{"formula": "NaLa₂Zn₅Br₂", "sg": "R3̄m", "xc": "r2SCAN", "magnetic moment [μB per atom]": 0.00}
{"formula": "Tl₂TeCl₆", "sg": "Fm3̄m", "xc": "r2SCAN", "magnetic moment [μB per atom]": 0.00}
{"formula": "Li₂YSbS₄", "sg": "C2", "xc": "HSE06", "magnetic moment [μB per atom]": 0.00}
{"formula": "KAuTe2", "sg": "C2/m", "xc": "r2SCAN+rVV10", "magnetic moment [μB per atom]": 0.00}
{"formula": "HgO₂", "sg": "Pnnm", "xc": "r2SCAN", "magnetic moment [μB per atom]": 0.00}
{"formula": "Li₇Cu₄Si₄", "sg": "P4̄m2", "xc": "r2SCAN", "magnetic moment [μB per atom]": 0.00}
{"formula": "Lu₂Sn₂O₇", "sg": "Fd3̄m", "xc": "r2SCAN", "magnetic moment [μB per atom]": 0.00}
{"formula": "Rb₂AgBr₃", "sg": "Pnma", "xc": "r2SCAN+rVV10", "magnetic moment [μB per atom]": 0.00}
{"formula": "Tl₃InCl₄", "sg": "P4mm", "xc": "r2SCAN+rVV10", "magnetic moment [μB per atom]": 0.00}
{"formula": "BiSbO₂S", "sg": "Cmcm", "xc": "r2SCAN", "magnetic moment [μB per atom]": 0.00}
{"formula": "LaCuTeSe", "sg": "P2₁/m", "xc": "r2SCAN", "magnetic moment [μB per atom]": 0.00}
{"formula": "Nb₂Mo₂O₁₁", "sg": "C2", "xc": "r2SCAN+rVV10", "magnetic moment [μB per atom]": 0.00}
{"formula": "YPtPb", "sg": "P6̄2m", "xc": "r2SCAN", "magnetic moment [μB per atom]": 0.00}
{"formula": "Y₈Ru₄N₃", "sg": "P4mm", "xc": "r2SCAN+rVV10", "magnetic moment [μB per atom]": 0.00}
{"formula": "Rb₃TaO₄", "sg": "Pnma", "xc": "r2SCAN", "magnetic moment [μB per atom]": 0.00}
{"formula": "K2MgF4", "sg": "Fd-3m", "xc": "r2SCAN", "magnetic moment [μB per atom]": 0.00}
{"formula": "RbKZnPb", "sg": "P2₁/m", "xc": "r2SCAN+rVV10", "magnetic moment [μB per atom]": 0.00}
{"formula": "RbMoO₃Cl", "sg": "Cm", "xc": "r2SCAN", "magnetic moment [μB per atom]": 0.00}
{"formula": "KTl(SeH)2", "sg": "I4/m", "xc": "r2SCAN", "magnetic moment [μB per atom]": 0.00}
{"formula": "RbAt", "sg": "Fm3̄m", "xc": "r2SCAN+rVV10", "magnetic moment [μB per atom]": 0.00}
{"formula": "BaSbSe₂F", "sg": "P2₁/m", "xc": "r2SCAN+rVV10", "magnetic moment [μB per atom]": 0.00}
{"formula": "AlSi₂O₄(PO₄)", "sg": "P1", "xc": "r2SCAN", "magnetic moment [μB per atom]": 0.00}
{"formula": "AcInN₂", "sg": "P6₃/mmc", "xc": "r2SCAN", "magnetic moment [μB per atom]": 0.00}
{"formula": "Li₂PtN", "sg": "P6/mmm", "xc": "r2SCAN+rVV10", "magnetic moment [μB per atom]": 0.00}
{"formula": "Li₂PdAg₃", "sg": "P3̄m1", "xc": "r2SCAN", "magnetic moment [μB per atom]": 0.00}
{"formula": "AgScF₄", "sg": "P2₁/c", "xc": "r2SCAN+rVV10", "magnetic moment [μB per atom]": 0.00}
{"formula": "Cs₂Nb₃TcO₁₂", "sg": "Pmn2₁", "xc": "r2SCAN", "magnetic moment [μB per atom]": 0.00}
{"formula": "CsLiPdBr₆", "sg": "F4̄3m", "xc": "r2SCAN+rVV10", "magnetic moment [μB per atom]": 0.00}
{"formula": "K₂CaI₂F₂", "sg": "I4/mmm", "xc": "optB86b-vdW", "magnetic moment [μB per atom]": 0.00}
{"formula": "BaPt₂Al₂", "sg": "P4/nmm", "xc": "r2SCAN+rVV10", "magnetic moment [μB per atom]": 0.00}
{"formula": "Sb₂Te₃", "sg": "P3̄m1", "xc": "r2SCAN+rVV10", "magnetic moment [μB per atom]": 0.00}
{"formula": "MgAl₂Ge₂", "sg": "P3̄m1", "xc": "PBEsol", "magnetic moment [μB per atom]": 0.00}